Calculated properties

1. Nb₂Mg₂O₇ (C2/m, no. 12), (110) surface plane, 5.2 Å film: DFT-LDA ionization energy 7.50 eV
2. InSc₄Y₂N₇ (R3̄m, no. 166), neutral vacancy on the yttrium sublattice, 42-atom cell, from the pure elements: r2SCAN+D3(BJ) defect formation energy 9.04 eV